DFT results

According to DFT (PBEsol), a neutral molybdenum antisite on the rhodium site (Mo_Rh) in Zr2MoRh in Fm-3m, No. 225 (32 atoms per supercell) (remark: doubtful) has a density of states within about 0.4 eV of the Fermi level of 0.851 states/eV per atom.
According to DFT-LDA, a neutral hydrogen interstitial (H_i) in SnSb3 in Pmm2, No. 25 (supercell of 32 atoms, under tin-rich conditions) (remark: doubtful: it includes the strain energy of another functional's geometry) has a formation energy of 0.39 eV.
At the DFT-LDA level, Ag2HgGeS3Se in Cm, No. 8 (remark: doubtful: it includes the strain energy of another functional's geometry) shows a formation energy of -0.23 eV per atom.
According to DFT-LDA, Hf3Au5 in P4/mmm has a theoretical band gap of 0.00 eV.
According to HSE06 hybrid DFT, a (100) slab of Sc2Se (approximately 7 Å thick, with Lu on the outermost Sc sites) (remark: doubtful: this k-mesh is coarse for a metal) has a work function of 3.32 eV.
According to OFR2, C substituting for N in La2NiN2 in I4/mmm (1 in 10) (remark: doubtful: the average over energy may be far from the value at the Fermi level itself, and can even change the other way) has a density of states within about 0.4 eV of the Fermi level of 0.500 states/eV per atom.
According to DFT (PBEsol), a (100)-oriented surface of Sc2MnRh3 in Cmmm, No. 65 (6.5 Å thick film) has a density of states within about 0.2 eV of the Fermi level of 0.595 states/eV per atom, a spin polarisation near the Fermi level of -10.67 % and a largest spin moment on one atom of 4.067 μB.
According to vdW-DF2, calcium replacing vanadium (Ca_V) in D022 vanadium trialuminide (1 of 9 replaced) has a density of states within about 0.4 eV of the Fermi level of 0.362 states/eV per atom.
At the DFT (PBEsol) level, a (010)-oriented surface of RbAgH2Br4 in I222, No. 23 (12.1 Å thick film) shows a theoretical band gap of 3.08 eV.
At the HSE06 hybrid DFT level, the (11-20) surface of Cd3Zn2S2Se3 in R3m (4.1 Å film) shows a surface energy of 0.24 J/m².
At the r2SCAN+rVV10 level, Mn substituting for Ti in Ti2VAu in P42/mmc (1 in 16) (remark: doubtful: it includes the strain energy of another functional's geometry) shows a substitution energy of 0.11 eV.
According to r2SCAN meta-GGA, a (001)-oriented surface of scheelite-type SrZnF4 (8.7 Å thick film) has an ionization potential of 8.31 eV.